Sn7RuW8O32 (space group C2)
functional: r2SCAN
largest atomic magnetic moment: 2.64 μB
magnetic polarization J: 0.00 T
min(E_non-FM) − E_FM: -2 meV per magnetic atom

Li2Ti2Sb2O (space group I4/mmm)
functional: r²SCAN+rVV10
largest atomic magnetic moment: 0.50 μB
magnetic polarization J: 0.00 T
absolute DOS spin polarization at E_F: 0.00 %
min(E_non-FM) − E_FM: -29 meV per magnetic atom

Cu12RhO4(PO4)3 (space group P1)
functional: r2SCAN
remark: the magnetic order is undecided
largest atomic magnetic moment: 0.27 μB
magnetic polarization J: 0.05 T
absolute DOS spin polarization at E_F: 14 %
min(E_non-FM) − E_FM: 0.0 meV per magnetic atom

Ba2Ni2CuN2 (space group Cmce)
functional: r2SCAN
largest atomic magnetic moment: 0.47 μB
magnetic polarization J: 0.00 T
absolute DOS spin polarization at E_F: 0.00 %
min(E_non-FM) − E_FM: -6 meV per magnetic atom

La6RuBi2 (space group P-62m)
functional: r²SCAN+rVV10
largest atomic magnetic moment: 0.35 μB
magnetic polarization J: 0.10 T
absolute DOS spin polarization at E_F: 14 %
min(E_non-FM) − E_FM: 23 meV per magnetic atom

BiPt2O4 (space group P-1)
functional: r2SCAN
remark: the magnetic order is undecided
largest atomic magnetic moment: 0.20 μB
magnetic polarization J: 0.00 T
absolute DOS spin polarization at E_F: 0.00 %
min(E_non-FM) − E_FM: -1 meV per magnetic atom

Cs16SF15 (space group Fm-3m)
functional: r2SCAN
remark: the magnetic order is undecided
largest atomic magnetic moment: 0.80 μB
magnetic polarization J: 0.01 T
min(E_non-FM) − E_FM: 1 meV per magnetic atom

NdFe2SiC (space group Cmcm)
functional: r2SCAN
remark: 4f moments left out
largest atomic magnetic moment: 2.02 μB
magnetic polarization J: 0.00 T
absolute DOS spin polarization at E_F: 0.00 %
min(E_non-FM) − E_FM: -84.5 meV per magnetic atom

Fe2Co13 (space group P-1)
functional: r2SCAN
largest atomic magnetic moment: 2.91 μB
magnetic polarization J: 2.08 T
absolute DOS spin polarization at E_F: 61 %
min(E_non-FM) − E_FM: 81 meV per magnetic atom

WCo23Rh24As24 (space group Pm)
functional: r2SCAN
remark: the magnetic order is undecided
largest atomic magnetic moment: 1.22 μB
magnetic polarization J: 0.17 T
absolute DOS spin polarization at E_F: 35 %
min(E_non-FM) − E_FM: -1 meV per magnetic atom

Mn4FeGe (space group Cmmm)
functional: r2SCAN
largest atomic magnetic moment: 3.42 μB
magnetic polarization J: 0.00 T
absolute DOS spin polarization at E_F: 0.00 %
min(E_non-FM) − E_FM: -164 meV per magnetic atom

MgNiO2 (space group P4/mmm)
functional: HSE06
largest atomic magnetic moment: 1.67 μB
magnetic polarization J: 0.00 T
min(E_non-FM) − E_FM: -126 meV per magnetic atom